Computed values

Calculations on the process H2O2 + SiH(SiH3)(OSiH3)2 → H2O + Si(OH)(SiH3)(OSiH3)2 in the aqueous phase (undissociated solutes at 1 mol L⁻¹ in pure water, no explicit solvent molecules) with DLPNO-CCSD(T)/CBS//B3LYP-D4 plus ωB97M-V/SMD solvation (remark: checked against only a few measurements) yield a ΔG_rxn at 25 °C of -460.5 kJ mol⁻¹.